At the r²SCAN+rVV10 level, Ba4NaOSb3 (I4/mcm, no. 140) shows a nearest neighbours (Ba–O) of 2.54 Å, a nearest neighbours (Sb–Sb) of 2.91 Å, a nearest neighbours (Na–Sb) of 3.43 Å and a nearest neighbours (Ba–Sb) of 3.56 Å. At the r2SCAN meta-GGA level, Y2NiAg (Amm2) shows a states at the Fermi level of 0.59 per eV per atom. At the r²SCAN+rVV10 level, Sb8Se9 (R-3m, no. 166) shows a mean Bader charge (Sb) of 0.74 e and a mean Bader charge (Se) of -0.66 e. At the r2SCAN meta-GGA level, θ-Al45Cr7 shows a net moment of 0.00 μB/atom. At the r2SCAN meta-GGA level, Ca2NiAl4Sn2 (I4/mmm) shows an absorption of a small sphere in water (400 to 700 nm) of 8.9 μm²/μm³ and an absorption of a small sphere in water (700 to 1350 nm) of 4.3 μm²/μm³. According to r²SCAN+rVV10, the thallium silver rhodium chloride TlAg2RhCl8 (P2/m, no. 10) has a band centre from the valence band top (filled shells, Rh 4d) of -2.83 eV, an electrons per atom (filled shells, Cl 3p) of 5.4 and a band centre from the valence band top (filled shells, Cl 3p) of -3.36 eV. According to r2SCAN meta-GGA, the gadolinium copper oxide GdCuO2 (P6_3/mmc, no. 194) has a quadrupole coupling size (Cu) of 48.4 MHz, a highest NQR line (Cu) of 24.2 MHz, a field gradient Vzz (O) of 4.64 ×10²¹ V/m², a field gradient's asymmetry (O) of 0.00, a quadrupole coupling size (O) of 2.87 MHz and a highest NQR line (O) of 0.861 MHz. According to r²SCAN+rVV10, CH3KN2O (Pbca) has a hole mass (along b) of 3.1 m_e and a hole mass (along a) of 36 m_e.